Computed values

Task: estimate the HSE06 hybrid DFT result for FePdPt6 (space group P4/mmm).
Answer: computed bandgap 0.00 eV

Task: estimate the r2SCAN meta-GGA result for half-Heusler HfPtGe (space group F-43m).
Answer: E_above_hull 0.0 meV/atom, cohesive energy (E_coh) 6.38 eV atom⁻¹, ρ 12.82 g cm⁻³ and formation energy E_f calculated with spin–orbit coupling (SOC) -1.072 eV atom⁻¹